DFT results

crystal & space group & method & formation energy [eV/atom] \\
\hline
Ti4ZrPb5O15 & No. 35 & r2SCAN+rVV10 & -2.6 \\
NpTi2O6 & C2/m & r2SCAN+U & -3.5 \\